{"compound": "RbCd(NO2)3", "space_group": "R3", "method": "r2SCAN meta-GGA", "calculated band gap [eV]": 2.73}
{"compound": "Tl6InAs3", "space_group": "P21/m", "method": "HSE06 hybrid DFT", "calculated band gap [eV]": 0.00}
{"compound": "K2AgBi", "space_group": "I4/mmm", "method": "DFT (PBE)", "calculated band gap [eV]": 0.00}
{"compound": "LiGaO2", "space_group": "P41212", "method": "TASK", "calculated band gap [eV]": 5.24, "measured": "LiGaO2 (orthorhombic, Pna21): band gap = 5.6 eV"}
{"compound": "Li3FeNbO5", "space_group": "P1", "method": "r²SCAN+U", "calculated band gap [eV]": 1.82}
{"compound": "Fe3O4", "space_group": "Cm", "method": "r²SCAN+U", "calculated band gap [eV]": 0.33}
{"compound": "BaLu2ZnO5", "space_group": "Imm2", "method": "r2SCAN meta-GGA", "calculated band gap [eV]": 3.24}
{"compound": "K4Sb2Br3Cl9", "space_group": "P-1", "method": "HSEsol", "calculated band gap [eV]": 0.68}